DFT results

The (0 1 0) surface of orthorhombic ordered Ga0.4Al0.6P0.2As0.8 (space group Imm2) (slab thickness = 8.0 Å) was studied in mBEEF (remark: doubtful: it includes the strain energy of another functional's geometry), where its surface energy equals 0.8 J/m².
Within PBEsol+D3(BJ), the point defect Zn_Ga in cubic K2LiGaF6 (space group Fm-3m) (site fraction 1/4) is found to have a net spin moment of the cell of 1 μB and a largest spin moment on one atom of 0.238 μB.
Ba5P3 (space group P63/mcm) was studied in r²SCAN, where its density equals 4.515 g/cm³, its mean distance to the nearest neighbour equals 3.267 Å, its lattice constant a equals 9.278 Å, its lattice constant c equals 7.691 Å and its mean distance from P to its 7 nearest neighbours equals 3.344 Å.
Within HSE06, the neutral point defect V_In (site 2 of 4) in triclinic In4Ga2PAs5 (space group P1) (36-site supercell) is found to have a theoretical widest gap near the Fermi level of 0.504 eV and a theoretical gap between filled and empty levels of 0.000 eV.
Within HSE06, the neutral point defect V_Zn in trigonal CaZnGe (space group P31m) (27-site supercell) is found to have a density of states within about 0.4 eV of the Fermi level of 0.238 states/eV per atom.
The point defect As_Sb in trigonal ordered Hf2BiSb0.5P0.5 (space group P-3m1) (site fraction 1/4) was studied in PBEsol, where its density of states within about 0.4 eV of the Fermi level equals 0.304 states/eV per atom.
Within r²SCAN, the neutral point defect V_Zr in tetragonal ZrTi2N3 (space group I4/mmm) (30-site supercell, all Δμ = 0 relative to the elemental phases) is found to have a formation energy of 3.1 eV.
Within r2SCAN+D3(BJ), the neutral point defect V_Te in monoclinic HfTeSe4 (space group C2/m) (36-site supercell) (remark: doubtful: the cell, or its vacuum, may be too small for this result) is found to have a mean outward shift of the defect site's first shell of neighbours of 0.066 Å and a largest shift of a host atom of 1.025 Å.
Within MACE-MPA-0 (machine-learned potential), orthorhombic ordered Sr0.75Ca0.25PdP (space group Pmm2) is found to have a shear modulus (Hill average) of 32.80 GPa, a Young's modulus (Hill average) of 85.82 GPa, a highest zone-centre vibration of the computed cell of 277.2 cm⁻¹, a Poisson's ratio (Hill average) of 0.308, a longitudinal speed of sound in a polycrystal of 4.663 km/s and a transverse speed of sound in a polycrystal of 2.456 km/s.
Within optB86b-vdW, monoclinic PbCd3Se2S2 (space group Cm) (remark: doubtful: it includes the strain energy of another functional's geometry) is found to have an energy of mixing from PbCd3S4 and PbCd3Se4 in the Cm structure of -8.158 meV/atom.
Within PET-OMAD-S (machine-learned potential), monoclinic Ta2Pd4Ag2Hg (space group Cm) is found to have a bulk modulus of 182 GPa.
The point defect Lu_La (site 2 of 2) in monoclinic La3Pt2Ge4 (space group C2/m) (11.1% Lu doping) was studied in PBEsol, where its density of states within about 0.4 eV of the Fermi level equals 0.528 states/eV per atom.
Within PBEsol, tetragonal Mg4ScSe5 (space group I4/mmm) is found to have an elastic constant C33 of 129.1 GPa, an elastic constant C44 of 28.76 GPa, a Poisson's ratio (Hill average) of 0.251, a longitudinal speed of sound in a polycrystal of 5.210 km/s, a transverse speed of sound in a polycrystal of 3.004 km/s and an elastic Debye temperature of 364.5 K.
Within r²SCAN, the (1 0 0) surface of tetragonal KAg2PSe4 (space group I-42m) (slab thickness = 3.4 Å) is found to have an electron affinity of 3.3 eV.
Within optB88-vdW, the (1 0 1) surface of tetragonal Pt2Pd3Cu (space group P4/mmm) (slab thickness = 10.7 Å) is found to have a work function of 5.2 eV.
Within optB88-vdW, monoclinic La5NS4 (space group C2/m) is found to have a density of states within about 0.4 eV of the Fermi level of 0.383 states/eV per atom.
Within HSE06, orthorhombic ordered MgSe0.25Te0.75 (space group Amm2) is found to have a formation energy of -1.1 eV per atom.
Within vdW-DF2, the point defect Ga_Si (next to 4 Hf and 4 Si) in monoclinic HfSi2 (space group C2/c) (site fraction 1/20) is found to have a density of states within about 0.4 eV of the Fermi level of 0.224 states/eV per atom.
Within mBEEF, the (110) surface of TaCo4Al5 (space group P4/mmm) (4.0 Å film) is found to have a work function of 4.7 eV.
Within r²SCAN, the point defect In_Al (site 5 of 7) in trigonal CuAl3 (space group P-3m1) (8.33% In doping) is found to have a lattice constant a of 2.845 Å, a lattice constant c of 34.87 Å, a mean distance from the doped site to its 12 nearest neighbours of 2.927 Å and a change in volume per atom of 4.176 %.
A (001) film of LaPd4Sn6 (about 10 Å thick (on the ordered crystal's own axes), with Pb for the outermost Sn) was studied in optB88-vdW, where its theoretical band gap equals 0.0 eV.
Within r²SCAN, the (1 1 0) surface of tetragonal PtNi2CuAl2 (space group P4mm) (slab thickness = 4.1 Å) is found to have a work function of 4.9 eV.
Within rev-vdW-DF2, the point defect Na_In in fluorite-type PtIn2 (site fraction 1/16) (remark: doubtful) is found to have a substitution energy of 0.3 eV.
Within LDA, a 2D slab of monoclinic WMo2S3Te3 (space group Cm) (2-layer) is found to have a theoretical band gap of 0.0 eV.
Within r²SCAN, triclinic ordered Cs0.5Rb0.5Se3 (space group P1) is found to have a hole mass (harmonic mean over directions) of 1.949 m_e and an energy of mixing from CsSe3 and RbSe3 in the P-1 structure of 3.142 meV/atom.
Within optPBE-vdW, a (11-20)-cut slab of La2Rh (approximately 8 Å thick, with Ce on the outermost La sites) is found to have a net magnetic moment of 0.4 μB per atom.
CdAt2 (space group R-3m) was studied in rVV10, where its hole mass (harmonic mean over directions) equals 0.644 m_e, its shear modulus (Hill average) equals 8.49 GPa, its Young's modulus (Hill average) equals 22.33 GPa, its elastic constant C11 equals 39.16 GPa and its elastic constant C12 equals 15.81 GPa.
Within PBEsol, the (1 0 0) surface of orthorhombic Gd2Te3 (space group Pnma) (slab thickness = 11.9 Å) is found to have an ionization potential of 5.7 eV.
Within PBEsol, the point defect Zn_Al in tetragonal NiAl (space group I4_1/amd) (site fraction 1/18) is found to have a density of states within about 0.4 eV of the Fermi level of 0.299 states/eV per atom.
The (11-20) surface of rhombohedral Ga3B2P3Sb2 (space group R3m) (slab thickness = 5.6 Å) was studied in vdW-DF2, where its theoretical band gap equals 0.3 eV.
Hf substituting for Ti in Ti2Ni3Si4 (space group P-3m1) (1 in 8) was studied in PBEsol, where its density of states within about 0.4 eV of the Fermi level equals 0.431 states/eV per atom.
Within LDA, NpIr2Si2 (space group P4/nmm) (remark: not the ground state) is found to have a density of states within about 0.2 eV of the Fermi level of 2.278 states/eV per atom, a spin polarisation near the Fermi level of 78.58 % and a largest spin moment on one atom of 3.282 μB.